Computed values

[r2SCAN] CuHgInTe3 [C222_1]: density = 6.60 g/cm3, energy relative to the most stable decomposition products = 2 meV per atom, E_coh = 2.57 eV per atom
[r2SCAN] MnTaO4 [P2_1/c]: density = 7.49 g/cm3, energy relative to the most stable decomposition products = 27 meV per atom, E_coh = 6.40 eV per atom
[r²SCAN, with independent particles] Y3FeGe3 [C2/m]: imaginary refractive index k of the film at 365 nm = 2.20, optical constant n of the film at a wavelength of 365 nm = 2.75
[r²SCAN+U] CaFeSi2O6 [C2/c]: lowest Γ-point optical vibrational wavenumber = 106 cm^-1